First-principles data

hcp yttrium in P6₃/mmc, no. 194, (10-10)-oriented surface, 12.5 Å thick; LDA (remark: doubtful: it includes the strain energy of another functional's geometry); specific surface energy: 1.07 J m-2